First-principles data

rhombohedral GaLu3O6 [No. 146] | r2SCAN | electron band mass 0.38 m_e
CdPbSSe [R3m] | LDA | electron band mass 0.46 m_e